DFT results

crystal & space group & system & expt. & theory & calculated bandgap [eV] \\
\hline
TiZr6Bi & P3 & - & - & HSEsol & 0.00 \\
Kr & P63/mmc, no. 194 & 1.5 GPa & Kr (solid, Fm-3m) at ambient pressure: band gap = 11.61 eV & DD-RSH-CAM & 11.95 \\